First-principles data

Within RPBE//rev-vdW-DF2, the reaction Ir(hfac)(CO)2* → Ir(CO)2* + hfac* on Ir(211) precovered with 7.7 O per nm² (1.82 nm² cell, hfac: hexafluoroacetylacetonate) is found to have a transition-state energy referenced to the vapour-phase reactant of 2.16 eV.

Within rev-vdW-DF2, CH₃CH(CH₃)OH(ads) → CH₃CH(CH₃)O(ads) + H(ads) on Mo(110) at a N(CH₃)₂ precoverage of 4.5 nm⁻² (simulation cell of 1.12 nm² in the surface plane) (remark: this method missed its lab check on clean surfaces' barriers; the layer rearranges into a higher form than its reference, and a lower one may exist; any barrier to entering the layer is left out) is found to have a transition-state energy referenced to the vapour-phase reactant of 0.09 eV.

the reaction SiH2Cl2* → SiHCl2* + H* on Si-terminated C54-TiSi2(111) precovered with 15.4 F per nm² (1.36 nm² cell) was studied in r²SCAN+rVV10//rev-vdW-DF2 (remark: the same calculation in rev-vdW-DF2 missed its lab check on clean surfaces' barriers; the layer has a lower arrangement that the search missed; the surface itself rearranges; counts from the reactant's rearranged layer; may include a further rebuilding of the surface), where its transition-state energy referenced to the vapour-phase reactant equals 1.02 eV.

Within optB88-vdW//rev-vdW-DF2, the hfac (hexafluoroacetylacetonate) H-loss step Rh(hfac)(CO)₂* → Rh(CF₃C(O)CC(CF₃)O)(CO)₂* + H* on Rh(211) precovered with 5.6 Al per nm² (1.78 nm² cell, hfac: hexafluoroacetylacetonate) (remark: the same calculation in rev-vdW-DF2 missed its lab check on clean surfaces' barriers; the barrier may be too low, as DFT didn't follow the whole path) is found to have a transition-state energy referenced to the vapour-phase reactant of -3.23 eV.

Within optB88-vdW//rev-vdW-DF2, the TiF₄* → TiF₃* + F* step on Al-terminated Al₃Ti(110) at a CH₃ precoverage of 7.1 nm⁻² (simulation cell of 1.4 nm² in the surface plane) (remark: the same calculation in rev-vdW-DF2 missed its lab check on clean surfaces' barriers; the layer has a lower arrangement that the search missed; counts from the reactant's rearranged layer; the top may be too high, as its layer is in a higher form than the reactant's; the search may have missed a lower arrangement of the layer; the layer is metastable) is found to have a transition-state energy referenced to the vapour-phase reactant of -0.15 eV and a ΔEa,app (covered − clean), with gas-phase reference states of 1.30 eV.

Within optB88-vdW//rev-vdW-DF2, SiH₃N(CH₃)₂(ads) → N(CH₃)₂(ads) + SiH₃(ads) on TaSi₂(101̄2) (Si termination, I precoverage 6.5 nm⁻²) (simulation cell of 1.53 nm² in the surface plane) (remark: the same calculation in rev-vdW-DF2 missed its lab check on clean surfaces' barriers; the surface itself rearranges; the layer rearranges into a higher form than its reference, and a lower one may exist; the search may have missed a lower arrangement of the layer) is found to have a transition-state energy referenced to the vapour-phase reactant of 2.62 eV.

Within RPBE//rev-vdW-DF2, the reaction IrF6* → IrF5* + F* on Si-terminated IrSi(011) (axes b < a < c) precovered with 3.8 N(CH3)2 per nm² (1.57 nm² cell) (remark: the layer rearranges into a higher form than its reference, and a lower one may exist; any barrier to entering the layer is left out) is found to have a transition-state energy referenced to the vapour-phase reactant of -2.40 eV.

CH₃CH(CH₃)OH(ads) → CH₃CH(CH₂)OH(ads) + H(ads) on Ru(0001) at a CH₂CHCHCH₂ precoverage of 2.0 nm⁻² (simulation cell of 1.02 nm² in the surface plane) was studied in r²SCAN+rVV10//rev-vdW-DF2 (remark: the same calculation in rev-vdW-DF2 missed its lab check on clean surfaces' barriers; any barrier to entering the layer is left out), where its transition-state energy referenced to the vapour-phase reactant equals -0.05 eV.

Al(CH₃)₂Cl(a) → Al(CH₃)₂(a) + Cl(a) on Al-terminated Al₃Ta(110) predosed to a coverage of 8.6 C atoms/nm² (simulation cell of 1.4 nm² in the surface plane) was studied in r²SCAN+rVV10//rev-vdW-DF2 (remark: the same calculation in rev-vdW-DF2 missed its lab check on clean surfaces' barriers; the layer has a lower arrangement that the search missed; the surface itself rearranges; may include a further rebuilding of the surface; further bonds break past the saddle), where its transition-state energy referenced to the vapour-phase reactant equals -2.92 eV.

the elementary step AlCl₃* → AlCl₂* + Cl* on IrAl(110) (Al/Ir termination, Ir precoverage 15.6 nm⁻²) (simulation cell of 1.02 nm² in the surface plane) was studied in RPBE//rev-vdW-DF2, where its transition-state energy referenced to the vapour-phase reactant equals -0.78 eV.

Within optB88-vdW//rev-vdW-DF2, SiH₂I₂(a) → SiHI₂(a) + H(a) on Si-terminated Mo₃Si(110) predosed to a coverage of 17.0 O atoms/nm² (simulation cell of 1.35 nm² in the surface plane) (remark: the same calculation in rev-vdW-DF2 missed its lab check on clean surfaces' barriers; the layer has a lower arrangement that the search missed; the barrier may be too high, as the path starts above the reactants' lowest state; the saddle has no imaginary mode on a rigid slab; the surface itself rearranges; counts from the reactant's rearranged layer; the top may be too high, as its layer is in a higher form than the reactant's; the search may have missed a lower arrangement of the layer; may include a further rebuilding of the surface; any barrier to entering the layer is left out; the saddle is mainly another motion than the bond's breaking) is found to have a transition-state energy referenced to the vapour-phase reactant of -0.10 eV.

Within optB88-vdW//rev-vdW-DF2, the reaction Al(EtCp)(CH3)2* → Al(EtCp)(CH3)* + CH3* on Al/Ru-terminated RuAl(110) (remark: the same calculation in rev-vdW-DF2 missed its lab check; the top lies below the separated reactants or products) is found to have a transition-state energy referenced to the vapour-phase reactant of -2.93 eV.

the reaction Sc(N(CH3)2)3* → Sc(CH3NCH2)(N(CH3)2)2* + H* on Al/Sc-terminated Al3Sc(111) precovered with 15.3 Al per nm² (simulation cell of 2.03 nm² in the surface plane) was studied in rev-vdW-DF2 (remark: this method missed its lab check on clean surfaces' barriers; the barrier may be far too high, as the path may not begin at the reactant's lowest pose; the surface itself rearranges; only an estimate, as no saddle converged), where its transition-state energy referenced to the vapour-phase reactant equals -3.27 eV and its ΔEa,app (covered − clean), with gas-phase reference states equals -1.26 eV.

the reaction Si2H6* → SiH3SiH2* + H* on Si-terminated MnP-type RhSi(011) (axes b < a < c) precovered with 4.4 PF3 per nm² (1.58 nm² cell) was studied in rev-vdW-DF2 (remark: this method missed its lab check on clean surfaces' barriers; any barrier to entering the layer is left out), where its transition-state energy referenced to the vapour-phase reactant equals -0.21 eV.

the reaction Si(CH3)3(OCH(CH2N(CH3)2)(CH3))* → Si(CH3)2(OCH(CH2N(CH3)2)(CH3))* + CH3* on Cu(111) was studied in RPBE//rev-vdW-DF2, where its transition-state energy referenced to the vapour-phase reactant equals 3.20 eV.

Within RPBE//rev-vdW-DF2, WOCl₄* → WCl₄* + O* on I-precovered, Si-terminated tetragonal WSi₂(112) (5.6 I/nm²) (simulation cell of 1.24 nm² in the surface plane) (remark: the layer has a lower arrangement that the search missed; the barrier may be too high, as the path starts above the reactants' lowest state; the surface itself rearranges; the layer rearranges into a higher form than its reference, and a lower one may exist; may include a further rebuilding of the surface) is found to have a transition-state energy referenced to the vapour-phase reactant of 2.21 eV.